{"compound": "diffusion of the interstitial O along the Σ9 (221)[1-10] symmetric tilt grain boundary in CsCl-type NiAl", "method": "RPBE", "remark": "not checked against measurements", "defect segregation energy with respect to bulk NiAl (negative = bound) [eV]": -1.77}